Q: What does r2SCAN give for Cd2SnZnO4 in P2/m (at 16 GPa)?
A: The reflectance at 589 nm is 23.45 %, the refractive index at 589 nm is 2.279, the extinction coefficient at 589 nm is 1.076, the refractive index at 193 nm is 1.867 and the extinction coefficient at 193 nm is 1.111.

Task: estimate the HSE06 result for ZnO in P3m1 (+3.6% biaxial strain in the (0001) plane, other dimensions held).
Answer: reflectance at 589 nm 12.75 %, refractive index at 589 nm 2.111, extinction coefficient at 589 nm 0.001, refractive index at 193 nm 1.903 and extinction coefficient at 193 nm 0.388
When unstrained ZnO (P63mc) is measured, the refractive index is 2.029 (at 589 nm).

Q: What does PBEsol give for Ge<sub>4</sub>S<sub>2</sub>SeTe in P4/mmm?
A: The reflectance at 589 nm is 71.44 %, the refractive index at 589 nm is 4.328, the extinction coefficient at 589 nm is 5.676, the refractive index at 193 nm is 1.366 and the extinction coefficient at 193 nm is 1.521.

Q: What does PBEsol give for tetragonal K₂BaPtO₄ in I4̄m2 (+2% biaxial strain in the (001) plane, other dimensions held)?
A: The reflectance at 589 nm is 10.87 %, the refractive index at 589 nm is 1.372, the extinction coefficient at 589 nm is 0.729, the refractive index at 193 nm is 2.350 and the extinction coefficient at 193 nm is 1.148.

Task: estimate the r2SCAN result for rock salt zinc monosulfide (-1.6% isotropic strain within the (001) plane) (remark: doubtful: the smearing may have much effect on the result).
Answer: reflectance at 589 nm 27.18 %, refractive index at 589 nm 3.179 and extinction coefficient at 589 nm 0.002
In the lab, unstrained ZnS (phase not stated) shows a refractive index of 2.356 (Ag-activated).

Q: What does OFR2 give for RuO2 in P42/mnm (+6.75% shear strain between [100] and [001])?
A: The reflectance at 589 nm is 36.33 %, the refractive index at 589 nm is 0.710, the extinction coefficient at 589 nm is 1.239, the refractive index at 193 nm is 2.216 and the extinction coefficient at 193 nm is 1.310.

Q: What does PBEsol give for WMn<sub>2</sub>Ge in P4/mmm (+0.75% isotropic strain within the (001) plane)?
A: The reflectance at 589 nm is 62.76 %, the refractive index at 589 nm is 3.889, the extinction coefficient at 589 nm is 4.228, the refractive index at 193 nm is 1.564 and the extinction coefficient at 193 nm is 2.841.

Task: estimate the PBEsol result for CrRhNi<sub>2</sub> in F222 (-2.4% isotropic strain within the (001) plane) (remark: doubtful: it relaxed to a cell whose proportions differ from the given one's by over 8%).
Answer: reflectance at 589 nm 75.56 %, refractive index at 589 nm 3.687, extinction coefficient at 589 nm 6.194, refractive index at 193 nm 0.899 and extinction coefficient at 193 nm 2.079

Q: What does r2SCAN give for ScAl<sub>2</sub>C<sub>6</sub> in P6/mmm (using the ScAl<sub>2</sub>B<sub>6</sub> cell parameters)?
A: The reflectance at 589 nm is 68.46 %, the refractive index at 589 nm is 3.012, the extinction coefficient at 589 nm is 4.702, the refractive index at 193 nm is 1.420 and the extinction coefficient at 193 nm is 2.136.

Q: What does rev-vdW-DF2 give for iron monoarsenide in I4<sub>1</sub>md?
A: The reflectance at 589 nm is 47.16 %, the refractive index at 589 nm is 2.802, the extinction coefficient at 589 nm is 2.599, the refractive index at 193 nm is 1.183 and the extinction coefficient at 193 nm is 2.772.

Q: What does r2SCAN give for Hf<sub>4</sub>B<sub>3</sub>C in Pm-3m?
A: The reflectance at 589 nm is 55.23 %, the refractive index at 589 nm is 1.616, the refractive index at 193 nm is 1.977 and the extinction coefficient at 193 nm is 1.754.

Task: estimate the r2SCAN result for TaMnNi<sub>5</sub>Rh in Pmmm (uniaxially strained by +0.8% along [010]).
Answer: reflectance at 589 nm 62.80 %, refractive index at 589 nm 4.583, extinction coefficient at 589 nm 4.256, refractive index at 193 nm 1.125 and extinction coefficient at 193 nm 2.202

Q: What does r2SCAN+rVV10 give for rhombohedral graphite (carbon) (ε = +2% along [0001], all other strain components zero)?
A: The reflectance at 589 nm is 26.96 %, the refractive index at 589 nm is 2.509, the extinction coefficient at 589 nm is 1.195, the refractive index at 193 nm is 0.840 and the extinction coefficient at 193 nm is 0.613.
When unstrained C (diamond, Fd-3m) is measured, the refractive index is 2.41 (at 600 nm).

Q: What does r2SCAN+rVV10 give for Sn2TiSe3Te3 in P3m1?
A: The reflectance at 589 nm is 33.42 %, the refractive index at 589 nm is 3.100, the refractive index at 193 nm is 1.384 and the extinction coefficient at 193 nm is 2.072.

Task: estimate the r2SCAN result for TaCoNi2 in Amm2 (+1.5% biaxial strain in the (001) plane).
Answer: reflectance at 589 nm 60.16 %, refractive index at 589 nm 4.764, extinction coefficient at 589 nm 3.822, refractive index at 193 nm 1.197 and extinction coefficient at 193 nm 2.489

Q: What does PBEsol give for Zr<sub>3</sub>Ru in Pm-3n?
A: The reflectance at 589 nm is 67.53 %, the refractive index at 193 nm is 1.314 and the extinction coefficient at 193 nm is 2.514.

Q: What does rev-vdW-DF2 give for InB<sub>4</sub>P<sub>3</sub>Sb<sub>2</sub> in R3m?
A: The reflectance at 589 nm is 36.19 %, the refractive index at 589 nm is 3.990, the extinction coefficient at 589 nm is 0.335, the refractive index at 193 nm is 1.580 and the extinction coefficient at 193 nm is 2.949.

Q: What does PBEsol give for Mg<sub>2</sub>HgO<sub>3</sub> in P2/m?
A: The reflectance at 589 nm is 20.11 %, the refractive index at 589 nm is 2.553, the extinction coefficient at 589 nm is 0.398, the refractive index at 193 nm is 1.691 and the extinction coefficient at 193 nm is 0.739.

Q: What does r2SCAN give for Pd<sub>2</sub>In<sub>3</sub> in P-3m1 (+2.4% (0001) biaxial strain, out-of-plane dimension fixed)?
A: The reflectance at 589 nm is 60.10 %, the refractive index at 589 nm is 2.922, the extinction coefficient at 589 nm is 3.729, the refractive index at 193 nm is 1.177 and the extinction coefficient at 193 nm is 1.875.

Q: What does MGGAC give for HgGeSe in P2<sub>1</sub>/m?
A: The reflectance at 589 nm is 58.49 %, the extinction coefficient at 589 nm is 3.660, the refractive index at 193 nm is 0.972 and the extinction coefficient at 193 nm is 1.744.

Task: estimate the r2SCAN result for MgPdAu<sub>6</sub> in I4/mmm (-2.4% (001) biaxial strain, out-of-plane dimension fixed).
Answer: reflectance at 589 nm 63.84 %, refractive index at 589 nm 1.626, extinction coefficient at 589 nm 3.330, refractive index at 193 nm 1.435 and extinction coefficient at 193 nm 1.525

Task: estimate the r2SCAN result for PdCu in R-3m (under 6 GPa pressure).
Answer: reflectance at 589 nm 65.94 %, refractive index at 589 nm 2.142, extinction coefficient at 589 nm 3.909, refractive index at 193 nm 1.111 and extinction coefficient at 193 nm 1.659

Task: estimate the PBEsol result for epsilon1-Cu3Ge in Pmmn.
Answer: reflectance at 589 nm 56.17 %, refractive index at 589 nm 3.226, extinction coefficient at 589 nm 3.403, refractive index at 193 nm 1.433 and extinction coefficient at 193 nm 2.110

Task: estimate the LDA result for MoW<sub>2</sub>Al<sub>6</sub> in C222.
Answer: reflectance at 589 nm 45.16 %, refractive index at 589 nm 2.126, extinction coefficient at 589 nm 2.395, refractive index at 193 nm 1.992 and extinction coefficient at 193 nm 3.182